Simulation summary

crystal & system & method & remark & ¹⁷O quadrupolar coupling constant C_Q [MHz] \\
\hline
amorphous InGaZnO$_{4}$ with a low mass density of 5.24 g cm⁻³ & O atom (bonded to 1 In, 1 Ga and 1 Zn; 3.26 Å from the defect) at interstitial H (charge +1; as a hydroxyl; nearest metals Zn at 2.6 Å, Zn at 2.6 Å, In at 2.8 Å, In at 2.9 Å and Ga at 3.2 Å) & HSE06 on r²SCAN geometries & such values missed their lab check; a learned potential made the glass & -5.62 \\